DFT results

DFT (r2SCAN) predicts that a (110) slab of Hg₂CdSeS₂ [No. 36] has a specific surface energy of 0.22 J m-2.

DFT (r2SCAN) gives a (101̄1) slab of hexagonal zirconium monoxide a specific surface energy of 1.68 J m-2.